First-principles data

LAK on r2SCAN geometries predicts that an O atom (bonded to 3 Ga; 2.89 Å from the defect) at an O vacancy holding one H (charge -1; as H on metal; the missing O was bonded to 3 Ga; nearest metals Ga at 1.9 Å, Ga at 1.9 Å, Ga at 2.0 Å, Ga at 2.6 Å and Ga at 3.2 Å) in amorphous Ga$_{2}$O$_{3}$ (remark: such values missed their lab check; a learned potential made the glass; metals trap two of the electrons) has a ¹⁷O quadrupole coupling constant (C_Q) of 4.19 MHz.
HSE06 on r2SCAN geometries gives an O atom (bonded to 2 In and 1 Ga; 3.49 Å from the defect) at an O vacancy (charge +2; the missing O was bonded to 1 In, 2 Ga and 1 Zn; nearest metals In at 2.3 Å, Ga at 2.3 Å, Ga at 2.4 Å, Zn at 2.9 Å and Ga at 3.0 Å) in amorphous InGaZnO_x (In/Ga/Zn molar ratio 3/2/1) (remark: such values missed their lab check; a learned potential made the glass) a ¹⁷O quadrupole coupling constant (C_Q) of 5.01 MHz.
r2SCAN meta-GGA predicts that an O atom (bonded to 3 In; 3.33 Å from the defect) at an O vacancy (charge 0; the missing O was bonded to 3 In and 1 Ga; nearest metals In at 1.7 Å, Ga at 1.8 Å, In at 2.2 Å, In at 2.6 Å and Ga at 3.0 Å) in amorphous In-Ga oxide (In:Ga = 1:1) (remark: such values missed their lab check; a learned potential made the glass) has a ¹⁷O quadrupole coupling constant (C_Q) of 5.18 MHz and an EFG tensor asymmetry of 0.58.
r2SCAN meta-GGA gives an O atom (bonded to 2 Ga and 1 Zn; to 2 Ga without the defect; 3.13 Å from the defect) at interstitial H (charge -1; as H on metal; nearest metals Zn at 1.7 Å, Ga at 1.7 Å, Ga at 3.2 Å, Ga at 3.3 Å and Ga at 3.4 Å) in amorphous GaZnO_x (Ga/Zn = 2/1) (remark: such values missed their lab check; a learned potential made the glass; usually not the lowest form at this charge; includes a lasting rearrangement of the glass) a ¹⁷O quadrupole coupling constant (C_Q) of 5.26 MHz and an EFG tensor asymmetry of 0.23.
LAK on r2SCAN geometries predicts that an O atom (bonded to 4 Zn; 3.93 Å from the defect) at interstitial H (charge -1; as H on metal; nearest metals Ga at 1.6 Å, Zn at 1.7 Å, Zn at 2.8 Å, Ga at 3.1 Å and Zn at 3.4 Å) in amorphous GaZnO_x (Ga/Zn = 1/2) (remark: such values missed their lab check; a learned potential made the glass; usually not the lowest form at this charge; includes a lasting rearrangement of the glass) has a ¹⁷O quadrupole coupling constant (C_Q) of -1.48 MHz.
LAK on r2SCAN geometries predicts that an O atom (bonded to 3 Ga; 2.66 Å from the defect) at an O vacancy holding one H (charge -1; as H on metal; the missing O was bonded to 1 In and 2 Ga; nearest metals Ga at 1.6 Å, Ga at 2.0 Å, In at 2.2 Å, Ga at 3.3 Å and Ga at 3.3 Å) in amorphous In-Ga oxide (In:Ga = 1:5) (remark: such values missed their lab check; a learned potential made the glass; metals trap two of the electrons, and in HSE06 such forms are almost never as stable as charge +1) has a ¹⁷O quadrupole coupling constant (C_Q) of 4.46 MHz.
r2SCAN with semicore states predicts that an O atom (bonded to 1 In and 3 Zn at 1.89 to 2.28 Å) in amorphous In-Zn oxide (In:Zn = 1:2) (defect-free, quenched sample 4) (remark: such values missed their lab check; a learned potential made the glass) has a ¹⁷O quadrupole coupling constant (C_Q) of 2.47 MHz.
HSE06 on r2SCAN geometries predicts that an O atom (bonded to 3 In; 2.51 Å from the defect) at an O vacancy (charge +2; the missing O was bonded to 4 In and 1 Zn; nearest metals In at 2.3 Å, In at 2.3 Å, Zn at 2.4 Å, In at 2.4 Å and In at 2.5 Å) in amorphous In-Zn oxide (In:Zn = 2:1) (remark: such values missed their lab check; a learned potential made the glass) has a ¹⁷O quadrupole coupling constant (C_Q) of 5.41 MHz.
r2SCAN with semicore states gives an O atom (bonded to 2 In and 1 Ga at 1.86 to 2.16 Å) in amorphous InGaO_x (In/Ga = 3/1) (defect-free, quenched sample 7) (remark: such values missed their lab check; a learned potential made the glass) a ¹⁷O quadrupole coupling constant (C_Q) of 4.54 MHz.
LAK on r2SCAN geometries gives an O atom (neighbours Ga at 1.83 Å (which has 4 O), Ga at 1.90 Å (3 O), In at 2.11 Å (5 O); 2.42 Å from the defect) at an O vacancy holding one H (charge +1; as H on metal; the missing O was bonded to 1 In and 2 Ga; nearest metals Ga at 1.7 Å, In at 2.2 Å, Ga at 2.4 Å, In at 3.2 Å and Ga at 3.6 Å) in amorphous InGaO_x (In/Ga = 1/2) (remark: such values missed their lab check; a learned potential made the glass) a ¹⁷O quadrupole coupling constant (C_Q) of 4.37 MHz and an EFG tensor asymmetry of 0.22.
LAK on r2SCAN geometries gives an O atom (bonded to 3 Ga; 3.17 Å from the defect) at an O vacancy (charge +2; the missing O was bonded to 2 Ga and 1 Zn; nearest metals Zn at 2.1 Å, Ga at 2.3 Å, Ga at 2.9 Å, Ga at 3.0 Å and Zn at 3.7 Å) in amorphous InGaZnO_x (In/Ga/Zn molar ratio 1/2/1) (remark: such values missed their lab check; a learned potential made the glass) a ¹⁷O quadrupole coupling constant (C_Q) of 3.14 MHz.
LAK on r2SCAN geometries gives an O atom (bonded to 5 Zn at 1.99 to 2.34 Å) in amorphous GaZnO_x (Ga/Zn = 1/5) (defect-free, quenched sample 5) (remark: such values missed their lab check; a learned potential made the glass) a ¹⁷O quadrupole coupling constant (C_Q) of -1.17 MHz.